| Crystal | Symmetry | Method | Compression modulus [GPa] |
|---|---|---|---|
| Fe5Ni6Pd | Cmmm | r²SCAN | 189 |